Simulation summary

formula	case	method	remark	minimum segregation energy over all sites, relative to a substitutional site in bulk Mo (negative if bound) [eV]
La at the Σ3 (112)[1-10] symmetric tilt grain boundary of bcc Mo	A = 0.73 nm² per solute	RPBE	the same calculation in r2SCAN missed its lab check	-0.46